Calculations on perovskite TiGdO₃ with r²SCAN+rVV10 yield a ρ_calc of 7.22 g cm⁻³, a decomposition energy ΔEd (compound minus competing phases) of -13 meV atom⁻¹ and an atomization energy per atom of 7.11 eV/atom.
Calculations on V₄MgO₁₀ in P1̄, No. 2 with r²SCAN+U yield a theoretical smallest direct gap of 1.36 eV.
With r²SCAN, we obtain for a (0 0 1) slab of NbKAs₂O₈ in P2₁/c, No. 14 an ionization potential (IP) of 7.7 eV.
Calculations on ScNi2In in Fm-3m with r²SCAN yield a shear modulus of 60 GPa and a Young's modulus of 157 GPa.
Calculations on Al₄Ga₄Mn₄Y in I4/mmm, No. 139 (double counting: fixed, kelvin: 600, wavelength: 633) with r²SCAN+DMFT at 600 K with a fixed double counting yield a theoretical paramagnetic-state gap in the dynamical mean-field theory calculation of optical properties of 0.0 eV, a 633 nm optical reflectivity within DMFT of 51 %, a DMFT absorption coefficient at 633 nm of 56.4 per μm, a conductivity spectral weight from 0 to 0.5 eV in DMFT, normalised to its band-theory value of 84 %, an α_sol (flat metal surface, DMFT) of 45 % and a daylight transmittance of a 10 nm film of the metal from dynamical mean-field theory of 22 %.
With r²SCAN, with independent particles, we obtain for Heusler InZrPd₂ (gap: HSE06) a thickness for OD 3 at 193 nm of 48 nm, a film RI at 193 nm of 1.19 and an optical constant k of the film at 193 nm of 2.29.
Calculations on N₂S₃O in Cc, No. 9 with r²SCAN+rVV10 yield an enthalpy of formation of 0.1 eV/atom.
Calculations on SnGa₂MgN₄ in I4̄2m, No. 121 (gap: HSE06, wavelength: 532, thickness: 500) with r²SCAN yield a theoretical Kane parameter Ep for the transition across the lowest direct bandgap of 6.22 eV.